Simulation summary

Calculations on Cu₂GeHgS₂Te₂ in C2 (+2% biaxial strain in the (010) plane) with r2SCAN meta-GGA yield a V/N of 24.4 Å3/atom.
With HISS, we obtain for Sn2C in I-4m2 a V/N of 21.4 Å3/atom.
Calculations on Br₆VZr in P-31m (at 4.5 GPa) with rVV10 yield a V/N of 25.5 Å3/atom.
With PET-MAD-S 1.6 (machine-learned potential), we obtain for CaNPt in P4₂/mmc (+4.5% biaxial strain in the (110) plane) a V/N of 17.6 Å3/atom.
With PBEsol+D3(BJ), we obtain for Cl₆CsLi₄Rb in C2/m a V/N of 22.3 Å3/atom.
Calculations on AuBa₂Sb in P4/mmm with DFT-LDA yield a V/N of 32.5 Å3/atom.
Calculations on AlBaGa₂Zn in I-4m2 with r2SCAN meta-GGA yield a V/N of 22.1 Å3/atom.
Calculations on MgS₂ in Pa-3 (+1% biaxial strain in the (001) plane) with vdW-DF3-opt2 yield a V/N of 19.1 Å3/atom.